r2SCAN+rVV10 run on Rb2Ni3As4 [Fmmm] finished: volume = 25 Å³/atom
PBE run on Mg2Ir [I4/mmm] finished: magnetic moment = 0.0 μB/atom
PBE run on ZrBe2H2 [P-3m1] finished: bulk modulus = 131 GPa
r2SCAN run on YCoB4 [Imma] finished: largest atomic moment = 0.78 μB, magnetisation = 0.16 T, size of the spin polarisation at Fermi level = 34 %, lead of parallel spins over the best other order = 15 meV per magnetic atom
PBE run on Ag2Ba9As2S7 [R3m] finished: volume = 32 Å³/atom
HSE06 run on KLuF4 [P4/mmm] finished: theoretical least direct gap = 8.79 eV
r2SCAN+rVV10 run on K2Ti6O12Se [C2/m] finished: formation energy = -3.1 eV/atom
r2SCAN run on ScAlN2 [R-3m] finished: density = 4.23 g/cm³, energy above competing phases = 182 meV/atom, cohesive energy = 6.02 eV/atom
r2SCAN+rVV10 run on IrSBr5 [P-1] finished: formation energy = -0.3 eV/atom
PBE run on BaPdPb [P63/mmc] finished: magnetic moment = 0.1 μB/atom
r2SCAN run on Ca10Mn2N7 [P-3m1] finished: theoretical band gap = 0.0 eV
r2SCAN+U run on manganese(II) oxide (MnO) [I-43d] finished: largest atomic moment = 4.00 μB, magnetisation = 0.00 T, lead of parallel spins over the best other order = -180.5 meV per magnetic atom [measured: MnO (Fm-3m): ordered moment = 4.79 μB (for Mn)]